Simulation summary

Task: estimate the r²SCAN result for Mg2InSbN4 (Pmn21).
Answer: formation energy -0.4 eV/atom

Q: What does r2SCAN+rVV10 give for the (0001) surface of Ge4As2Te7 (R-3m) (ending in Te over As, from the bulk band edges)?
A: The electron affinity (EA) is 4.2 eV.

Q: What does r2SCAN+rVV10 give for the (001) surface of C9H8MnO6 (P21) (2 H (out of C2H3) termination above 2 C (out of C2H), CH, C, H (out of C2H), C2H (out of C2H3) and CHO)?
A: The surface energy per unit area is 0.2 J/m^2.

Task: estimate the r²SCAN result for the (110) surface of rock-salt GaTe (Fm-3m) (half a plane of GaTe termination above GaTe).
Answer: surface energy per unit area 0.3 J/m^2